According to PBE0-D3(BJ)//ωB97X-D3(BJ), the gas-phase dissociation Ni(dmamp)2 → Ni(dmamp) + dmamp (dmamp: 1-dimethylamino-2-methyl-2-propoxo) (remark: not checked against measurements; the double hybrid and the other functionals disagree) has a ΔE_diss(0 K) of 4.26 eV.

According to PBE0-D3(BJ)//ωB97X-D3(BJ), the gas-phase dissociation RuCp(allyl)(CO) → RuCp(allyl) + CO (remark: not checked against measurements) has a ΔE_diss(0 K) of 2.24 eV.

According to r2SCAN-D4//ωB97X-D3(BJ), the gas-phase bond fission of WO2H2 yielding WO2H + H (remark: not checked against measurements) has a ΔE_diss(0 K) of 3.40 eV.

At the ωB97M-V//ωB97X-D3(BJ) level, the gas-phase dissociation ZnEt2(SMe2) → ZnEt2 + Me2S (remark: not checked against measurements) shows a ΔE_diss(0 K) of 0.29 eV.

At the B2GP-PLYP-D3(BJ)//ωB97X-D3(BJ) level, the gas-phase dissociation SiMe2(OEt)2 → SiMe(OEt)2 + CH3 (remark: not checked against measurements) shows a ΔE_diss(0 K) of 3.97 eV.

At the CCSD(T)//ωB97X-D3(BJ) level, the gas-phase dissociation GeMeI3 → GeMeI2 + I (remark: not checked against measurements) shows a ΔE_diss(0 K) of 2.58 eV.

At the CCSD(T)//ωB97X-D3(BJ) level, the gas-phase dissociation SiF(NH3) → SiF + NH3 (remark: not checked against measurements) shows a ΔE_diss(0 K) of 0.72 eV.

According to r2SCAN-D4//ωB97X-D3(BJ), the gas-phase bond fission of CrOBr yielding CrBr + O (remark: not checked against measurements) has a ΔE_diss(0 K) of 5.19 eV.

At the ωB97M-V//ωB97X-D3(BJ) level, CF3CF=CHF → CF3CFCF + H (gas phase) (parent molecule: (Z)-1,2,3,3,3-pentafluoropropene) (remark: not checked against measurements) shows a ΔE_diss(0 K) of 4.98 eV.

According to ωB97M-V//ωB97X-D3(BJ), the gas-phase bond fission of GaF2Br yielding GaF2 + Br (remark: not checked against measurements) has a ΔE_diss(0 K) of 3.46 eV.

At the r2SCAN-D4//ωB97X-D3(BJ) level, the gas-phase dissociation Hf(NMe2)3(OiPr) → Hf(NMe2)2(OiPr) + NMe2 (remark: not checked against measurements) shows a ΔE_diss(0 K) of 3.82 eV.

According to ωB97M-V//ωB97X-D3(BJ), the gas-phase bond fission of MoBr(CO)4 yielding Mo(CO)4 + Br (remark: not checked against measurements) has a ΔE_diss(0 K) of 2.64 eV.